Calculated properties

[rVV10] monoclinic VTeSe₄ (C2/m), freestanding sheet, 4 layers thick: work function φ = 5.53 eV